Within HSE06 hybrid DFT, Ti3RuCN3 in P4mm (remark: without LO-TO splitting) is found to have a top zone-centre optical mode of 772 cm-1. Ca3PBrI2 in Pm was studied in r2SCAN meta-GGA (remark: without LO-TO splitting), where its top zone-centre optical mode equals 288 cm-1. monoclinic InGa3AlAs2Sb3 in Cm, monoclinic was studied in PET-MAD-S 1.6 (machine-learned potential) (remark: without LO-TO splitting), where its top zone-centre optical mode equals 328 cm-1. Within r2SCAN meta-GGA, cubic ZrPd3 in Pm-3m, cubic (remark: without LO-TO splitting) is found to have a top zone-centre optical mode of 196 cm-1.